Calculated properties

compound & symmetry & system & functional & remark & result \\
\hline
β′-AgZn & - & +1% [111] uniaxial strain & LDA & - & density of states within about 0.2 eV of the Fermi level 0.238 states/eV per atom; mean Fermi velocity 14.74 10⁵ m/s; energy relative to the unstrained cell 0.742 meV/atom; uniaxial stress, positive in tension 1.743 GPa \\
Ir$_{2}$Pd$_{2}$GeSi & P3m1 & +1.5% biaxial strain parallel to (10-10) & PBE & - & density of states within about 0.2 eV of the Fermi level 0.555 states/eV per atom; energy relative to the unstrained cell 3.058 meV/atom; mean in-plane stress, positive in tension 2.242 GPa \\
ZrWMo$_{2}$N$_{4}$ & P-3m1 & -0.5% biaxial strain parallel to (11-20) & PBE & doubtful: the k-mesh, or the interpolation on it, may be too coarse & density of states within about 0.2 eV of the Fermi level 0.391 states/eV per atom \\
TaNbW$_{2}$ & P2/m & +1% biaxial strain parallel to (001) & PBEsol & - & density of states within about 0.2 eV of the Fermi level 0.688 states/eV per atom; energy relative to the unstrained cell 3.314 meV/atom; mean in-plane stress, positive in tension 3.503 GPa \\
NbRu & P6$_{3}$/mmc & - & PBEsol & - & density of states within about 0.2 eV of the Fermi level 0.759 states/eV per atom; mean Fermi velocity 5.044 10⁵ m/s \\
δ-WN & P-6m2 & +2.4% biaxial strain in the (0001) plane, other dimensions held & PBE & - & density of states within about 0.2 eV of the Fermi level 0.546 states/eV per atom; mean Fermi velocity 6.631 10⁵ m/s; energy relative to the unstrained cell 28.30 meV/atom; mean in-plane stress, positive in tension 17.52 GPa \\
InGa & Aem2 & - & LDA & - & density of states within about 0.2 eV of the Fermi level 0.221 states/eV per atom \\
B1 AlAs & - & - & PBEsol & - & density of states within about 0.2 eV of the Fermi level 0.393 states/eV per atom; mean Fermi velocity 7.483 10⁵ m/s; energy relative to the wurtzite structure 198.6 meV/atom \\
WNbC$_{2}$ & R-3m & - & r2SCAN & - & density of states within about 0.2 eV of the Fermi level 0.405 states/eV per atom; mean Fermi velocity 7.206 10⁵ m/s \\
Pb$_{3}$SiC$_{2}$ & P3m1 & external pressure of 3 GPa & PBEsol & - & density of states within about 0.2 eV of the Fermi level 0.355 states/eV per atom \\
ThAu & Cmcm & in the ThRh lattice & PBEsol & - & density of states within about 0.2 eV of the Fermi level 0.914 states/eV per atom; mean Fermi velocity 4.048 10⁵ m/s \\
PbSi$_{2}$C$_{2}$Sn & P3m1 & in the TiSi$_{2}$C$_{2}$Sn lattice & PBEsol & - & density of states within about 0.2 eV of the Fermi level 0.274 states/eV per atom \\